Q: What does RPA@r²SCAN give for orthorhombic As₂Ga₂P₂SiZn [Fmm2]?
A: The energy of mixing from ZnGa2SiAs4 and ZnGa2SiP4 in the I-42m structure is 8.904 meV/atom.